Computed values

[r2SCAN meta-GGA] LaInTeO₆ [P3̄1c] (remark: without LO-TO splitting): highest phonon wavenumber at q = 0 (without LO–TO splitting) = 709 1/cm
[r2SCAN meta-GGA] 2H delafossite AuAlO₂ (remark: without LO-TO splitting): highest phonon wavenumber at q = 0 (without LO–TO splitting) = 797 1/cm
[r2SCAN+rVV10] CdGa₄Sb₄Se [R3m]: E_f = -0.30 eV/atom
[r2SCAN meta-GGA] InAsS₄ [I4̄]: n_o = 2.325, refractive index for polarisation parallel to the c-axis = 2.392
[r2SCAN meta-GGA] MgZnSeS [P3m1]: Frohlich constant for electrons = 0.687, conduction-band polaron binding energy = 27 meV, electron polaron effective mass = 0.23 m0, hole–LO-phonon Fröhlich coupling α_h = 1.71, polaron binding energy for holes = 69 meV, effective mass of the hole polaron = 2.2 m0
[r2SCAN and r2SCAN+rVV10] Ag₂CdSiTe₄ [I4̄2m]: total (electronic + ionic) dielectric constant = 11.7
[r2SCAN meta-GGA] Ba₂SrSi₆O₁₂N₂ [P3̄], temperature: 600 K: phonon frequency below which 50% of the heat is carried = 75 1/cm, phonon frequency below which 90% of the heat is carried = 619 1/cm
[r2SCAN+rVV10] InGaSeS₂ [Cmc2₁]: constant-volume specific heat capacity at 298 K = 0.350 J/(g K)